Computed values

r²SCAN+rVV10 with dielectric-dependent hybrid r²SCAN band edges gives the F-43m CuBr(110)/F-43m AlAs(110) heterointerface (remark: not checked against measurements) a valence band offset ΔE_v (positive if lower in AlAs) of -0.49 eV and a conduction band offset ΔE_c (positive if lower in AlAs) of -0.06 eV.
r²SCAN+rVV10 with dielectric-dependent hybrid r²SCAN band edges predicts that the I-42d ZnSnP2(101)/I-42d ZnSnAs2(101) heterointerface, coincidence cell 3 (remark: not checked against measurements) has a valence band offset ΔE_v (positive if lower in ZnSnAs2) of -0.45 eV and a conduction band offset ΔE_c (positive if lower in ZnSnAs2) of 0.71 eV.
r²SCAN+rVV10 with HSE06 band edges gives the Pm-3m Ca3PN(110)/R-3m RbTbSe2(10-14) heterointerface (remark: 4f levels left out) a valence band offset ΔE_v (positive if lower in RbTbSe2) of 2.53 eV and a conduction band offset ΔE_c (positive if lower in RbTbSe2) of 1.61 eV.
r²SCAN+rVV10 with HSE06 band edges predicts that the P6_3/mmc InGaO3(0001)/P6_3/mmc InSe(0001) heterointerface has a valence band offset ΔE_v (positive if lower in InSe) of -1.30 eV and a conduction band offset ΔE_c (positive if lower in InSe) of 0.87 eV.
r²SCAN+rVV10 with HSE06 band edges predicts that the Fdd2 Ag2O3(010)/F-43m BN(110) heterointerface has a valence band offset ΔE_v (positive if lower in BN) of 0.07 eV and a conduction band offset ΔE_c (positive if lower in BN) of -4.02 eV.
r²SCAN+rVV10 with dielectric-dependent hybrid r²SCAN band edges predicts that the F-43m CuI(110)/I-42d ZnSnAs2(110) heterointerface (remark: not checked against measurements) has a valence band offset ΔE_v (positive if lower in ZnSnAs2) of -0.54 eV and a conduction band offset ΔE_c (positive if lower in ZnSnAs2) of 1.77 eV.
r²SCAN+rVV10 with HSE06 band edges predicts that Fm-3m Mg2Sn(110) on P21/m HfSe3(001) has a valence band offset ΔE_v (positive if lower in HfSe3) of 0.60 eV and a conduction band offset ΔE_c (positive if lower in HfSe3) of -0.19 eV.
HSE06 gives the I-42d ZnSnAs2(110)/P-4m2 AlInP2(100) [zincblende (110)] heterointerface (remark: not checked against measurements) a valence band offset ΔE_v (positive if lower in AlInP2) of 0.73 eV and a conduction band offset ΔE_c (positive if lower in AlInP2) of -0.80 eV.
r²SCAN+rVV10 with HSE06 band edges gives the Pnma CaTiO3(001)/P-4m2 InGaSb2(100) [zincblende (110)] heterointerface a valence band offset ΔE_v (positive if lower in InGaSb2) of -3.72 eV and a conduction band offset ΔE_c (positive if lower in InGaSb2) of 0.10 eV.
r²SCAN+rVV10 with HSE06 band edges gives the F-43m AlP(110)/F-43m ZnTe(110) heterointerface a valence band offset ΔE_v (positive if lower in ZnTe) of -0.60 eV and a conduction band offset ΔE_c (positive if lower in ZnTe) of -0.37 eV.
r²SCAN+rVV10 with HSE06 band edges predicts that the Pnma MgB4(100)/R-3 ZnTiO3(0001) heterointerface has a valence band offset ΔE_v (positive if lower in ZnTiO3) of 3.99 eV and a conduction band offset ΔE_c (positive if lower in ZnTiO3) of -0.09 eV.
r²SCAN+rVV10 with HSE06 band edges gives P-3m1 Ge2As2Te5(0001) on P-4m2 Ga2AsP(100) [zincblende (110)] a valence band offset ΔE_v (positive if lower in Ga2AsP) of 0.25 eV and a conduction band offset ΔE_c (positive if lower in Ga2AsP) of -1.06 eV.